When Hf4ZnN3 [P63/mmc] is calculated with r²SCAN, the lattice parameter a is 3.208 Å and the lattice parameter c is 24.29 Å.

When a neutral Sn-on-Pb antisite in Pb2CdSn2S5 [C2/m] (30-atom cell, from the pure elements) is calculated with r²SCAN (remark: doubtful: the cells may differ in a second way, such as a distortion that only some of them made, so their differences needn't come from the stated change), the energy of formation is 0.5 eV.

We ran SCAN+rVV10 on Cu substituting for Ca in scheelite-type CaMoO4 [I41/a] (1 in 4) and found that its net spin magnetisation per cell is 1 μ_B and its maximum local spin moment is 0.712 μ_B.

When a S-on-N substitution in Zr6NO [R-3] (1 in every 4 substituted) is calculated with mBEEF, the DOS near E_F (about ±0.4 eV) is 0.598 states/eV per atom.

When a (010) slab of Sc2FeSi2 [C2/m] (3.9 Å thick) is calculated with HISS, the electron work function is 3.7 eV.

When MgCoCrS4 [Imma] is calculated with r²SCAN, the maximum local spin moment is 2.853 μ_B.

We ran r²SCAN on a neutral Ag-on-Ni antisite in Mg2NiAg [P4/mmm] (32-atom cell, chemical potentials of the pure elements) and found that its energy of formation is 0.0 eV.

We ran r²SCAN+D3(BJ) on a Si-on-In substitution in Bi2Te3-type diindium tritelluride (1 in every 14 substituted) (remark: doubtful: it includes the strain energy of another functional's geometry) and found that its substitutional energy is 1.1 eV.

We ran HSE06 on a B-on-N substitution in V3Ga2N [P4132] (1 in every 4 substituted) (remark: doubtful: it includes the strain energy of another functional's geometry) and found that its substitutional energy is 1.2 eV.

When a (100) slab of YSc4N5 [I4/m] (14.4 Å thick) is calculated with HSE06, the electron affinity (EA) is 2.7 eV.

We ran HSE06 on a Ru-on-Ga substitution in chalcopyrite copper gallium telluride (1 in every 10 substituted) and found that its net spin magnetisation per cell is 1 μ_B and its maximum local spin moment is 0.750 μ_B.

We ran HISS on a neutral Pt vacancy (site 3 of 3) in RhPt5In2 [Pbam] (32-atom cell) and found that its DOS near E_F (about ±0.4 eV) is 0.524 states/eV per atom.

When a (11-20) slab of lithium hexafluoroplumbate [P-31m] (7.6 Å thick) is calculated with PBEsol, the calculated energy gap is 0.5 eV.

When a (100) slab of ScAlGe [Cmcm] (3.9 Å thick) is calculated with PET-OMat-S (machine-learned potential), the E_surf is 1.2 J/m2.

We ran HSE06 on In substituting for Al in La2PtAl3 [R-3m] (1 in 12) and found that its DOS near E_F (about ±0.4 eV) is 0.475 states/eV per atom.

When a (0001) surface slab of Ba2NiF6 (ca. 9 Å thick, in the ordered crystal's own setting, outermost Ba sites occupied by Sr) is calculated with r²SCAN, the calculated energy gap is 3.6 eV.

We ran r²SCAN on a (110) slab of IrGe [Pnma] (9.0 Å thick) and found that its DOS near E_F (about ±0.2 eV) is 0.452 states/eV per atom.

We ran MS1 on Cs3RbKNaAs2 [P3m1] (remark: doubtful: it includes the strain energy of another functional's geometry) and found that its E_f is -0.3 eV per atom.

When a neutral Mg-on-Zn antisite in Mg2Cu3Zn [P63/mmc] (36-atom cell, chemical potentials of the pure elements) is calculated with r²SCAN, the energy of formation is 0.6 eV.

We ran r²SCAN on As substituting for Sn in CaPtSn [P31m] (1 in 9) and found that its DOS near E_F (about ±0.4 eV) is 0.429 states/eV per atom.

We ran LDA on an I-on-Se substitution (next to 3 Cd and 1 Hg) in Cd4Hg3S5Se2 [Cm] (1 in every 6 substituted) (remark: doubtful: it includes the strain energy of another functional's geometry) and found that its substitutional energy is 0.1 eV.

We ran r²SCAN+D4+SOC on In5N4P [R3m] and found that its DOS near E_F (about ±0.2 eV) is 0.060 states/eV per atom.

We ran PBEsol on a (100) slab of FePtNi2 [I4/mmm] (7.3 Å thick) and found that its electron work function is 4.9 eV.

When Y2Mo2O7 [Fd-3m] is calculated with PBEsol, the DOS near E_F (about ±0.4 eV) is 0.310 states/eV per atom, the spin polarisation near the Fermi level is 82.56 % and the maximum local spin moment is 1.246 μ_B.

When a (111) slab of Cu3Au-type PtNi3 (8.3 Å thick) is calculated with PET-OMat-S (machine-learned potential), the E_surf is 1.8 J/m2.

We ran HSE06 on the (100) surface of YFeIrSi2 [I-4m2] (8.0 Å film) and found that its total magnetic moment per atom is 0.5 μB per atom.

When a Mo-on-Ta substitution in Ca2LaTaO6 [R-3] (1 in every 7 substituted) is calculated with optB88-vdW, the calculated largest spacing between adjacent energy levels near the Fermi level is 2.499 eV and the calculated E_gap (HOMO-LUMO) is 0.235 eV.

We ran HSE06 on a (101) slab of Zr4NbGa3 [I4/mcm] (11.7 Å thick) and found that its electron work function is 3.7 eV.

When a (010) slab of SrAuSbSe3 [P21/m] (6.0 Å thick) is calculated with PET-OMAD-S (machine-learned potential), the E_surf is 0.5 J/m2.

We ran PBEsol on a (110) slab of TiV5 [C2/m] (7.3 Å thick) and found that its DOS near E_F (about ±0.2 eV) is 1.310 states/eV per atom.

When TiSnS3Se [Imm2] is calculated with PBEsol+DMFT, the calculated energy gap is 0.0 eV.

When a Cu-on-Ag substitution (site 3 of 3) in AuAg5In2 [Pbam] (1 in every 20 substituted) is calculated with r²SCAN, the DOS near E_F (about ±0.4 eV) is 0.276 states/eV per atom.